Computed values

crystal; theory; remark; result
Fm-3m VN(100) on Cm AlGa3N4(010) [wurtzite (11-20)]; r²SCAN+rVV10; this method failed a lab check: work of separation; interface separation energy 1.53 J/m2
TiPdGe contact on ZnTe(001); r²SCAN with HSE06 band edges; this method failed its lab check; "n-type Schottky barrier height 1.20 eV; p-type Schottky barrier height 0.76 eV"
interface of AlSb with Al0.625Ga0.375As0.0625Sb0.9375, strained to AlSb (001); HSE06 + SOC; -; "conduction band offset Ec(second layer) − Ec(first layer) -0.076 eV; valence band offset Ev(first layer) − Ev(second layer) -0.192 eV; calculated energy gap of the first layer 1.543 eV; calculated energy gap of the second layer 1.275 eV"
CuTe(001) [Pmmn] on top of InGaN2(010) [Pmc21] [wurtzite (10-10)]; r²SCAN+rVV10 with HSE06 band edges; this method failed a lab check: a barrier's change between two metals on one substrate; "n-type Schottky barrier height 0.69 eV; p-type Schottky barrier height 0.90 eV"